- the third intermediate in the aqueous cleavage of the Si-N bond of Si(NHSiH3)2(NH2)-NH2 (a cluster model of silicon nitride) by water (helped by H3PO4), 3 further explicit waters, etchant at 1 mol/L, associative path; at this point: adduct: ωB97M-V/SMD//B3LYP-D4 Si-N Wiberg bond order (bond to the leaving group) 0.45, intrinsic atomic orbital charge on the central Si 1.70 e, intrinsic atomic orbital charge on the leaving N -0.75 e
- first intermediate formed when H2F3⁻ cleaves the Si-N bond of SiF3-NHSiH3 (a silicon nitride model cluster) in water, 3 further explicit waters, etchant at 1 mol/L, associative path; at this point: adduct: ωB97M-V/SMD//B3LYP-D4 Si-N Wiberg bond order (bond to the leaving group) 0.74, intrinsic atomic orbital charge on the central Si 2.00 e, intrinsic atomic orbital charge on the leaving N -1.19 e
- fourth intermediate in the aqueous cleavage of the Si-N bond of Si(NHSiH3)3-NH2 (a cluster model of silicon nitride) by HF with H3PO4, 3 further explicit waters, etchant at 1 mol/L, its parts already together, associative path; at this point: adduct: ωB97M-V/SMD//B3LYP-D4 Si-N Wiberg bond order (bond to the leaving group) 0.46, intrinsic atomic orbital charge on the central Si 1.76 e, intrinsic atomic orbital charge on the leaving N -0.77 e, Si-F Wiberg bond order (new bond) 0.45
- second transition state in the aqueous cleavage of the Si-N bond of Si(OH)3-N(SiH3)2 (a cluster model of silicon nitride) by F⁻ with NH4⁺, 3 further explicit waters, etchant at 1 mol/L, its parts already together, associative path; at this point: H transfer: ωB97M-V/SMD//B3LYP-D4 Si-N Wiberg bond order (bond to the leaving group) 0.46, intrinsic atomic orbital charge on the central Si 1.87 e, intrinsic atomic orbital charge on the leaving N -1.21 e
- fifth intermediate in the aqueous cleavage of the Si-N bond of Si(NH2)2F-N(SiH3)2 (a cluster model of silicon nitride) by acid hydrolysis with H3O⁺, 3 further explicit waters, etchant at 1 mol/L, associative path; at this point: adduct: ωB97M-V/SMD//B3LYP-D4 Si-N Wiberg bond order (bond to the leaving group) 0.43, intrinsic atomic orbital charge on the central Si 1.81 e, intrinsic atomic orbital charge on the leaving N -1.09 e
- second intermediate in the aqueous cleavage of the Si-N bond of Si(NHSiH3)2F-NHSiH3 (a cluster model of silicon nitride) by HO2⁻ (keeping its O-O bond), 3 further explicit waters, etchant at 1 mol/L, associative path; at this point: adduct: ωB97M-V/SMD//B3LYP-D4 Si-N Wiberg bond order (bond to the leaving group) 0.49, intrinsic atomic orbital charge on the central Si 1.78 e, intrinsic atomic orbital charge on the leaving N -0.95 e, Si-O Wiberg bond order (new bond) 0.56
- first transition state in the aqueous cleavage of the Si-N bond of Si(NH2)F2-NHSiH3 (a cluster model of silicon nitride) by water, 3 further explicit waters, in pure water, associative path; at this point: Si-O forms: ωB97M-V/SMD//B3LYP-D4 Si-N Wiberg bond order (bond to the leaving group) 0.80, intrinsic atomic orbital charge on the central Si 1.92 e, intrinsic atomic orbital charge on the leaving N -1.20 e, Si-O Wiberg bond order (forming bond) 0.18
- second intermediate in the aqueous cleavage of the Si-N bond of SiF2-NH in the ring SiF2NH(SiH2NH)2 (a cluster model of silicon nitride) by OH⁻, 3 further explicit waters, etchant at 1 mol/L, associative path; at this point: adduct: ωB97M-V/SMD//B3LYP-D4 Si-N Wiberg bond order (bond to the leaving group) 0.40, intrinsic atomic orbital charge on the central Si 1.89 e, intrinsic atomic orbital charge on the leaving N -0.96 e, Si-O Wiberg bond order (new bond) 0.78
- first intermediate in the aqueous cleavage of the Si-N bond of SiF3-NHSiH3 (a cluster model of silicon nitride) by water (helped by F⁻), 3 further explicit waters, etchant at 1 mol/L, associative path; at this point: adduct: ωB97M-V/SMD//B3LYP-D4 Si-N Wiberg bond order (bond to the leaving group) 0.75, intrinsic atomic orbital charge on the central Si 2.00 e, intrinsic atomic orbital charge on the leaving N -1.19 e
- first transition state in the aqueous cleavage of the Si-N bond of Si(NH2)2(OH)-N(SiH3)2 (a cluster model of silicon nitride) by HF with H3O⁺, 3 further explicit waters, etchant at 1 mol/L, its parts already together, associative path; at this point: Si-F forms and H transfer: ωB97M-V/SMD//B3LYP-D4 Si-N Wiberg bond order (bond to the leaving group) 0.75, intrinsic atomic orbital charge on the central Si 1.79 e, intrinsic atomic orbital charge on the leaving N -1.33 e, Si-F Wiberg bond order (forming bond) 0.14
- fifth intermediate in the aqueous cleavage of the Si-N bond of Si(NH2)3-NHSiH3 (a cluster model of silicon nitride) by H2SO4, 3 further explicit waters, etchant at 1 mol/L, its parts already together, associative path; at this point: adduct: ωB97M-V/SMD//B3LYP-D4 Si-N Wiberg bond order (bond to the leaving group) 0.50, intrinsic atomic orbital charge on the central Si 1.72 e, intrinsic atomic orbital charge on the leaving N -0.96 e
- the first transition state in the aqueous cleavage of the Si-N bond of Si(OH)3-NHBH2 (a cluster model of SiBN) by HF2⁻, 3 further explicit waters, etchant at 1 mol/L, associative path; at this point: Si-F forms: ωB97M-V/SMD//B3LYP-D4 Si-N Wiberg bond order (bond to the leaving group) 0.68, intrinsic atomic orbital charge on the central Si 1.89 e, intrinsic atomic orbital charge on the leaving N -0.96 e, Si-F Wiberg bond order (forming bond) 0.19